DFT results

At the HSE06-D3(BJ)//r2SCAN+rVV10 with a ωB97M-V cluster correction level, the etch step (*Ge)3Ge(OCH3) + H2O(g) → (*Ge)2Ge(OCH3)(OH) + *GeH (H2O breaking the Ge-Ge back bond) on H-terminated Ge(111) (one H per surface Ge atom) (1.25 nm² surface cell) (remark: not checked against measurements) shows an adsorption energy before reaction (negative if bound) of -0.33 eV and a reaction energy (from the separated reactants to the product) of 0.78 eV.